Simulation summary

Formula & Space group & System & Theory & AMSET-calculated n-type mobility at 300 K along the axis with the second-highest mobility [cm²/(V s)] & Relative contribution of polar optical phonons to electron scattering in the pure crystal at 300 K [%] & Polar optical phonon scattering rate of electrons in the pure crystal at 300 K [per ps] & μe (n = 10¹⁹ cm⁻³, 300 K, AMSET) [cm²/(V s)] & n-type electrical conductivity from AMSET at a carrier density of 10¹⁹ cm⁻³ and T = 300 K [S/cm] & Maximum n-type power factor along the best axis at 300 K (AMSET) [μW/(cm K²)] \\
\hline
tetragonal Ba2SiSb4 & No. 122 & temperature: 300, carriers: electrons, doping: 19 & r2SCAN meta-GGA & 41 & 97 & 77.9 & 32 & 51 & 12.5 \\
monoclinic CaGa2O4 & No. 11 & temperature: 300, carriers: electrons, doping: 19 & r2SCAN meta-GGA & 136 & 96 & 33.9 & 104 & 167 & 3.6 \\